compound; case; method; remark; result
germanium (space group Fd-3m) with a substitutional nitrogen concentration of 1.4×10²¹ atoms/cm³ (3.12 at.%); periodic array of neutral dopants, at the undoped r2SCAN lattice; DFT-r2SCAN; -; "average relative lattice constant change expected on relaxing the supercell -0.957 %; lattice strain Δa/a_0 normalised by the number of dopant atoms per unit volume -7.00 Å³"
crystalline germanium (Fd-3m) with 8.1×10²⁰ cm⁻³ of bismuth impurities occupying 1.85% of the lattice sites; periodic array of neutral dopants, at the undoped r2SCAN lattice; DFT-r2SCAN; rough, as the carriers share unlike valleys; "average relative lattice constant change expected on relaxing the supercell 0.614 %; lattice strain Δa/a_0 normalised by the number of dopant atoms per unit volume 7.58 Å³"
heavily doped β-Ga2O3 (C2/m) in which In occupies 2.5% of the Ga positions (N_In = 9.5×10²⁰ cm⁻³); periodic array of neutral dopants, site beside 6 O, at the undoped r2SCAN lattice; DFT-r2SCAN; not checked against measurements; "average relative lattice constant change expected on relaxing the supercell 0.269 %; lattice strain along a if the cell were freed 0.304 %; lattice strain along b if the cell were freed 0.320 %; lattice strain normal to a and b if the cell were freed 0.184 %; lattice strain Δa/a_0 normalised by the number of dopant atoms per unit volume 2.83 Å³; calculated change in E_g due only to the lattice strain from the dopants -0.063 eV"
As-doped 3C-SiC (F-43m) with 6.25% of the Si sites substituted (3.0×10²¹ cm⁻³); periodic array of neutral dopants, at the undoped r2SCAN lattice; DFT-r2SCAN; not checked against measurements; "average relative lattice constant change expected on relaxing the supercell 0.209 %; lattice strain Δa/a_0 normalised by the number of dopant atoms per unit volume 0.69 Å³; calculated change in E_g due only to the lattice strain from the dopants 0.004 eV"
heavily bromine-doped β-Ga2O3 (C2/m) with dopants occupying 5.56% of the oxygen sites (3.2×10²¹ atoms/cm³); periodic array of neutral dopants, site beside 3 Ga (1 of them tetrahedral), at the undoped r2SCAN lattice; DFT-r2SCAN; "not checked against measurements; forms that distort the whole host were lower"; "average relative lattice constant change expected on relaxing the supercell 2.086 %; lattice strain along a if the cell were freed 2.453 %; lattice strain along b if the cell were freed 1.806 %; lattice strain normal to a and b if the cell were freed 1.999 %; lattice strain Δa/a_0 normalised by the number of dopant atoms per unit volume 6.58 Å³; calculated change in E_g due only to the lattice strain from the dopants -0.503 eV"
crystalline silicon (Fd-3m) with 9.2×10²⁰ cm⁻³ of bismuth impurities occupying 1.85% of the lattice sites; periodic array of neutral dopants, at the undoped r2SCAN lattice; DFT-r2SCAN; -; "average relative lattice constant change expected on relaxing the supercell 0.422 %; lattice strain Δa/a_0 normalised by the number of dopant atoms per unit volume 4.60 Å³"
InGaZnO4 (R3m) with Tl on 11.1% of the In sites (1.4×10²¹ cm⁻³); crystal with Ga and Zn in separate layers, periodic array of neutral dopants, at the undoped r2SCAN lattice; DFT-r2SCAN; not checked against measurements; "average relative lattice constant change expected on relaxing the supercell 0.175 %; stress-free strain along c 0.066 %; stress-free strain perpendicular to c 0.229 %; lattice strain Δa/a_0 normalised by the number of dopant atoms per unit volume 1.28 Å³; calculated change in E_g due only to the lattice strain from the dopants -0.017 eV"
InAs:Ge (F-43m, N_Ge = 5.6×10²⁰ cm⁻³, 3.12% of As sites); periodic array of neutral dopants, at the undoped r2SCAN+rVV10 lattice; DFT-r2SCAN; not checked against measurements; "average relative lattice constant change expected on relaxing the supercell 0.017 %; lattice strain Δa/a_0 normalised by the number of dopant atoms per unit volume 0.30 Å³; calculated change in E_g due only to the lattice strain from the dopants -0.003 eV"
SiGe:P (F-43m, [P] = 1.5×10²¹ cm⁻³, 6.25% of the Si sublattice); ordered alloy, periodic array of neutral dopants, at the undoped r2SCAN lattice; DFT-r2SCAN; "not checked against measurements; rough, as the carriers share unlike valleys"; "average relative lattice constant change expected on relaxing the supercell -0.115 %; lattice strain Δa/a_0 normalised by the number of dopant atoms per unit volume -0.79 Å³; calculated change in E_g due only to the lattice strain from the dopants -0.005 eV"
4H-SiC (P63mc) with Al on 2.78% of the C sites (1.3×10²¹ cm⁻³); periodic array of neutral dopants, site beside 4 Si (quasi-cubic), at the undoped r2SCAN lattice, site symmetry 3m; DFT-r2SCAN; "not checked against measurements; another form is close in energy, and other methods may prefer it"; "average relative lattice constant change expected on relaxing the supercell 0.834 %; stress-free strain along c 1.097 %; stress-free strain perpendicular to c 0.703 %; lattice strain Δa/a_0 normalised by the number of dopant atoms per unit volume 6.21 Å³; calculated change in E_g due only to the lattice strain from the dopants -0.018 eV"
heavily cerium-doped β-Ga2O3 (C2/m) with dopants occupying 8.33% of the gallium sites (3.2×10²¹ atoms/cm³); periodic array of neutral dopants, site beside 6 O, at the undoped r2SCAN lattice; DFT-r2SCAN; not checked against measurements; "average relative lattice constant change expected on relaxing the supercell 1.797 %; lattice strain along a if the cell were freed 1.413 %; lattice strain along b if the cell were freed 2.703 %; lattice strain normal to a and b if the cell were freed 1.276 %; lattice strain Δa/a_0 normalised by the number of dopant atoms per unit volume 5.67 Å³; calculated change in E_g due only to the lattice strain from the dopants -0.431 eV"
ZnO (P63mc) with Sc on 2.78% of the Zn sites (1.2×10²¹ cm⁻³); periodic array of neutral dopants, at the undoped r2SCAN lattice; DFT-r2SCAN; not checked against measurements; "average relative lattice constant change expected on relaxing the supercell 0.303 %; stress-free strain along c 0.236 %; stress-free strain perpendicular to c 0.336 %; lattice strain Δa/a_0 normalised by the number of dopant atoms per unit volume 2.57 Å³; calculated change in E_g due only to the lattice strain from the dopants -0.012 eV"
4H-SiC (P63mc) with Sb on 6.25% of the C sites (3.0×10²¹ cm⁻³); periodic array of neutral dopants, site beside 4 Si (hexagonal), at the undoped r2SCAN lattice, site symmetry 3m; DFT-r2SCAN; "not checked against measurements; another form is close in energy, and other methods may prefer it"; "average relative lattice constant change expected on relaxing the supercell 2.415 %; stress-free strain along c 2.688 %; stress-free strain perpendicular to c 2.278 %; lattice strain Δa/a_0 normalised by the number of dopant atoms per unit volume 7.98 Å³; calculated change in E_g due only to the lattice strain from the dopants -0.016 eV"
Te-doped 3C-SiC (F-43m) with 3.12% of the C sites substituted (1.5×10²¹ cm⁻³); periodic array of neutral dopants, at the undoped r2SCAN lattice; DFT-r2SCAN; not checked against measurements; "average relative lattice constant change expected on relaxing the supercell 1.034 %; lattice strain Δa/a_0 normalised by the number of dopant atoms per unit volume 6.84 Å³; calculated change in E_g due only to the lattice strain from the dopants 0.020 eV"
In-doped 3C-SiC (F-43m) with 3.7% of the Si sites substituted (1.8×10²¹ cm⁻³); periodic array of neutral dopants, at the undoped r2SCAN lattice; DFT-r2SCAN; not checked against measurements; "average relative lattice constant change expected on relaxing the supercell 0.633 %; lattice strain Δa/a_0 normalised by the number of dopant atoms per unit volume 3.53 Å³; calculated change in E_g due only to the lattice strain from the dopants 0.012 eV"
Sb-doped 3C-SiC (F-43m) with 6.25% of the Si sites substituted (3.0×10²¹ cm⁻³); periodic array of neutral dopants, at the undoped r2SCAN lattice; DFT-r2SCAN; not checked against measurements; "average relative lattice constant change expected on relaxing the supercell 0.901 %; lattice strain Δa/a_0 normalised by the number of dopant atoms per unit volume 2.98 Å³; calculated change in E_g due only to the lattice strain from the dopants 0.018 eV"